Calculated properties

| Formula | System | Method | Remark | Result |
|---|---|---|---|---|
| amorphous Ga-Zn-O with Ga:Zn = 2:1 | Ga atom (bonded to 5 O; 3.94 Å from the defect) at an O vacancy holding two H (charge +2; as one H on metal and a hydroxyl; the missing O was bonded to 2 Ga and 2 Zn; nearest metals Ga at 1.7 Å, Ga at 2.3 Å, Zn at 2.4 Å, Zn at 2.5 Å and Ga at 3.5 Å) | HSE06 on r2SCAN geometries | such values missed their lab check; a learned potential made the glass | ⁷¹Ga C_Q -20.3 MHz |
| amorphous Ga-Zn-O with Ga:Zn = 1:1 | Ga atom (bonded to 4 O; 3.51 Å from the defect) at an O vacancy (charge +2; the missing O was bonded to 2 Ga and 1 Zn; nearest metals Ga at 2.0 Å, Ga at 2.4 Å, Zn at 2.7 Å, Ga at 3.5 Å and Ga at 3.7 Å) | HSE06 on r2SCAN geometries | such values missed their lab check; a learned potential made the glass; the sign means little, as η is near 1 | ⁷¹Ga C_Q -10.4 MHz |
| amorphous In-Ga-Zn-O (In:Ga:Zn = 1:4:1) | Ga atom (neighbours O at 1.89, 1.94, 2.04 and 2.06 Å; H at 1.59 Å; nearest metal Ga at 3.06 Å; 1.59 Å from the defect) at an O vacancy holding one H (charge +1; as H on metal; the missing O was bonded to 1 In and 2 Ga; nearest metals Ga at 2.0 Å, In at 2.1 Å, Ga at 2.2 Å, Ga at 3.1 Å and In at 3.6 Å) | r2SCAN | such values missed their lab check; a learned potential made the glass | ⁷¹Ga C_Q -23.3 MHz; EFG asymmetry parameter η 0.89 |
| amorphous In-Ga-Zn oxide (In:Ga:Zn = 3:2:1) | Ga atom (bonded to 4 O at 1.80 to 1.88 Å), defect-free, quenched sample 6 | r2SCAN | such values missed their lab check; a learned potential made the glass | ⁷¹Ga C_Q -18.4 MHz; EFG asymmetry parameter η 0.76 |
| amorphous Ga-Zn-O with Ga:Zn = 5:1 | Ga atom (bonded to 4 O at 1.84 to 1.87 Å), pristine, quenched model 8 | HSE06 on r2SCAN geometries | such values missed their lab check; a learned potential made the glass | ⁷¹Ga C_Q 16.8 MHz |
| amorphous In-Ga-O with In:Ga = 1:5 | Ga atom (bonded to 5 O; 2.32 Å from the defect) at an O vacancy holding one H (charge +1; as H on metal; the missing O was bonded to 4 Ga; nearest metals Ga at 1.9 Å, Ga at 2.2 Å, Ga at 2.3 Å, Ga at 2.5 Å and Ga at 3.3 Å) | LAK on r2SCAN geometries | such values missed their lab check; a learned potential made the glass | ⁷¹Ga C_Q -16.4 MHz |
| non-crystalline Ga₂O₃ | Ga atom (bonded to 6 O; 3.91 Å from the defect) at an O vacancy (charge +2; the missing O was bonded to 3 Ga; nearest metals Ga at 1.6 Å, Ga at 2.1 Å, Ga at 2.2 Å, Ga at 3.1 Å and Ga at 3.3 Å) | r2SCAN | such values missed their lab check; a learned potential made the glass; includes a lasting rearrangement of the glass | ⁷¹Ga C_Q -11.3 MHz; EFG asymmetry parameter η 0.69 |
| amorphous In-Ga oxide (In:Ga = 3:1) | Ga atom (bonded to 4 O; 3.80 Å from the defect) at an O vacancy holding one H (charge +1; as H on metal; the missing O was bonded to 2 In and 2 Ga; nearest metals Ga at 1.9 Å, In at 2.3 Å, Ga at 2.4 Å, In at 2.5 Å and Ga at 3.4 Å) | LAK on r2SCAN geometries | such values missed their lab check; a learned potential made the glass; the structure isn't a minimum in HSE06; includes a lasting rearrangement of the glass | ⁷¹Ga C_Q -11.5 MHz |